When TaMnP in Pnma, no. 62 is calculated with r²SCAN, the magnetic moment is 0.00 μ_B/atom.
When La17Al4V9N33 in F-43m, no. 216 is calculated with r²SCAN, the magnetic moment is 0.00 μ_B/atom.
We ran r²SCAN on europium chlorapatite (Eu5(PO4)3Cl) and found that its magnetic moment is 1.67 μ_B/atom.
We ran r²SCAN on Li2NpGeSe4 in P2/m and found that its magnetic moment is 0.00 μ_B/atom.
When MnTiSe3 in C2/m, no. 12 is calculated with r²SCAN, the magnetic moment is 0.00 μ_B/atom.
When Ti2FeRh in Fm-3m, no. 225 is calculated with r²SCAN, the magnetic moment is 0.21 μ_B/atom.
When RbNi(CN)2Cl in I4/mmm, no. 139 is calculated with r²SCAN, the magnetic moment is 0.00 μ_B/atom.
When Bi2MnGaO6 in P1, no. 1 is calculated with r²SCAN+U, the magnetic moment is 0.40 μ_B/atom.
We ran r²SCAN on Y2CrFe in R3m and found that its magnetic moment is 0.00 μ_B/atom.
When Ti3Fe2Cu in P4/mmm, no. 123 is calculated with r²SCAN, the magnetic moment is 0.03 μ_B/atom.
We ran r²SCAN on RaEuHfSnO6 in F-43m, no. 216 and found that its magnetic moment is 0.70 μ_B/atom.
We ran r²SCAN+U on ZnFeO(BO3) in Pmc21, no. 26 and found that its magnetic moment is 0.00 μ_B/atom.
When AgNiSe4 in P2/c, no. 13 is calculated with r²SCAN, the magnetic moment is 0.00 μ_B/atom.
We ran r²SCAN on CeNi4B in P6/mmm, no. 191 and found that its magnetic moment is 0.00 μ_B/atom.
We ran r²SCAN on Ba3Gd(BO3)3 in R-3 and found that its magnetic moment is 0.44 μ_B/atom.
When Nb4MoS8 in P63/mmc, no. 194 is calculated with r²SCAN, the magnetic moment is 0.00 μ_B/atom.
When Ta2NbFe3 in P4/mmm, no. 123 is calculated with r²SCAN, the magnetic moment is 0.50 μ_B/atom.
We ran r²SCAN on Eu2AlH7 in C2/c, no. 15 and found that its magnetic moment is 1.40 μ_B/atom.
We ran r²SCAN+U on Rb3Li2NpCl9 in P-3m1, no. 164 and found that its magnetic moment is 0.20 μ_B/atom.
When V2PdPt3 in Pmm2, no. 25 is calculated with r²SCAN, the magnetic moment is 0.00 μ_B/atom.
We ran r²SCAN on MgZr2C in P63/mmc, no. 194 and found that its magnetic moment is 0.04 μ_B/atom.
When BiMg30FeO32 in P4/mmm, no. 123 is calculated with r²SCAN+U, the magnetic moment is 0.05 μ_B/atom.
When Y2ZnGe2 in C2/m is calculated with r²SCAN, the magnetic moment is 0.00 μ_B/atom.
When GdPoI in Pmmn, no. 59 is calculated with r²SCAN+rVV10, the magnetic moment is 0.00 μ_B/atom.
We ran r²SCAN on Ba3SrRu2O9 in C2/c, no. 15 and found that its magnetic moment is 0.00 μ_B/atom.
We ran r²SCAN on RbUPuO6 in C2/m, no. 12 and found that its magnetic moment is 0.33 μ_B/atom.
We ran r²SCAN on Y2ScSi2 in Immm, no. 71 and found that its magnetic moment is 0.00 μ_B/atom.
We ran r²SCAN+U on Na7U5Si4O24 in P-1 and found that its magnetic moment is 0.03 μ_B/atom.
When Na2PuO3 in C2/c is calculated with r²SCAN, the magnetic moment is 0.67 μ_B/atom.
When Mg2TiAu3 in P4/mmm, no. 123 is calculated with r²SCAN, the magnetic moment is 0.00 μ_B/atom.
We ran r²SCAN+U+rVV10 on MnF2·2H2O in C2/m, no. 12 and found that its magnetic moment is 0.00 μ_B/atom.
We ran r²SCAN+U on Ni3Se4O10Cl2 in C2/m and found that its magnetic moment is 0.11 μ_B/atom.